Computed values

1. Ba₂CoIrGa₆ [R3̄m, #166]: DFT (r2SCAN) elastic stiffness constant C11 119 GPa, elastic stiffness constant C12 69.5 GPa, elastic stiffness constant C13 57.1 GPa, elastic stiffness constant C33 124 GPa, elastic stiffness constant C44 62.1 GPa, elastic stiffness constant C14 -21.0 GPa
2. SrGeOSe₂ [P2₁2₁2₁, #19]: DFT (r2SCAN) elastic stiffness constant C44 22.8 GPa, elastic stiffness constant C55 22.9 GPa, elastic stiffness constant C66 16.5 GPa
3. C₆H₆CdINO₃ [P1̄, #2]: r2SCAN+rVV10 elastic stiffness constant C11 18.2 GPa, elastic stiffness constant C12 15.6 GPa, elastic stiffness constant C13 10.3 GPa, elastic stiffness constant C22 55.7 GPa, elastic stiffness constant C23 15.6 GPa, elastic stiffness constant C33 22.5 GPa
4. CuNiP₂O₇ [C2, #5]: r2SCAN+U elastic stiffness constant C46 13.7 GPa
5. La₂YPdPt₂Sn₃ [Amm2, #38]: DFT (r2SCAN) elastic stiffness constant C44 46.8 GPa, elastic stiffness constant C55 43.6 GPa, elastic stiffness constant C66 57.8 GPa
6. C₈H₉CuF₈N₄Sb [P4/nmm, #129]: r2SCAN+rVV10 elastic stiffness constant C11 67.3 GPa, elastic stiffness constant C12 56.9 GPa, elastic stiffness constant C13 20.1 GPa, elastic stiffness constant C33 42.5 GPa, elastic stiffness constant C44 3.5 GPa, elastic stiffness constant C66 34.5 GPa
7. La₄RhTe₂Se [P2/m, #10]: r2SCAN+rVV10 elastic stiffness constant C11 84.4 GPa, elastic stiffness constant C12 44.9 GPa, elastic stiffness constant C13 42.0 GPa, elastic stiffness constant C22 104 GPa, elastic stiffness constant C23 51.0 GPa, elastic stiffness constant C33 92.4 GPa
8. Al5As2PSe3 [Pmm2]: DFT (r2SCAN) elastic stiffness constant C11 122 GPa, elastic stiffness constant C12 14.2 GPa, elastic stiffness constant C13 37.6 GPa, elastic stiffness constant C22 111 GPa, elastic stiffness constant C23 35.6 GPa, elastic stiffness constant C33 82.5 GPa
9. α-Ta₃P: DFT (r2SCAN) elastic stiffness constant C16 -6.8 GPa
10. ZnPtTeO₆ [P3̄1c, #163]: DFT (r2SCAN) elastic stiffness constant C11 324 GPa, elastic stiffness constant C12 139 GPa, elastic stiffness constant C13 89.4 GPa, elastic stiffness constant C33 164 GPa, elastic stiffness constant C44 48.2 GPa, elastic stiffness constant C15 -22.0 GPa
11. LaYPd₄ [Cmcm, #63]: DFT (r2SCAN) elastic stiffness constant C11 152 GPa, elastic stiffness constant C12 79.3 GPa, elastic stiffness constant C13 76.8 GPa, elastic stiffness constant C22 162 GPa, elastic stiffness constant C23 79.9 GPa, elastic stiffness constant C33 154 GPa
12. CoC₄O₄·4H₂O [C2/c, #15]: r2SCAN+U+rVV10 elastic stiffness constant C46 -4.1 GPa